Ca2PtCu in P21/m was studied in r2SCAN, where its incompressibility equals 54 GPa.
Nb3Se2 in I4/mmm was studied in r²SCAN+rVV10, where its incompressibility equals 76 GPa.
Within r²SCAN+U+rVV10, MgV6O5F19 in P1 is found to have an incompressibility of 36 GPa.
Within r²SCAN+rVV10, Cs2Te5 in Cmcm is found to have an incompressibility of 17 GPa.
FeAlW2O8 in P-1 was studied in r²SCAN+U, where its incompressibility equals 224 GPa.
Sc4C2As in Cmcm was studied in r2SCAN, where its incompressibility equals 121 GPa.
Within r2SCAN, Sr5W2N7 in P-1 is found to have an incompressibility of 74 GPa.
Within r2SCAN, SrCaB2O5 in Pbca is found to have an incompressibility of 79 GPa.
Within r2SCAN, Mg6PtGa2 in P-62m is found to have an incompressibility of 57 GPa.
Within r2SCAN, Sr2Au3Ga4Sn in P-4m2 is found to have an incompressibility of 72 GPa.
Within r2SCAN, Y2ZnS4 in Pnma is found to have an incompressibility of 70 GPa.
Within r2SCAN, Na2SiAs2 in Ibam is found to have an incompressibility of 30 GPa.